Simulation summary

interstitial H near the interface of SiO2 on relaxed Si0.25Ge0.75(001), 8.6 Å into the Si0.25Ge0.75 from interface 1, bonded to 1 Ge + 1 Si at charge +1, bonded to 1 Si at charge -1
functional: r²SCAN
remark: one site in one model; the same calculation in HSE06 missed its lab check
(+1/-1) charge transition level above the VBM of Si0.25Ge0.75: 0.17 eV